{"compound": "TiAlI6", "space_group": "R3", "method": "LAK", "remark": "doubtful: it includes the strain energy of another functional's geometry", "E_f [eV/atom]": -0.95}
{"compound": "Ba3HfTi2O9", "space_group": "Pmm2", "system": "-0.8% uniaxial strain along [010]", "method": "DFT-PBE", "effective mass of electrons [m_e]": 0.82}